Simulation summary

Y2AlN3 [Immm, orthorhombic], +0.8% biaxial strain in the (010) plane | hybrid DFT (HSE06) | calculated direct band gap: 2.277 eV
GaAl3SbAs3 [R3m, rhombohedral], -3.6% uniaxial strain along [1-100] | hybrid DFT (HSE06) | calculated direct band gap: 1.175 eV | energy relative to the unstrained structure: 11.06 meV per atom | uniaxial stress (tension positive): -3.978 GPa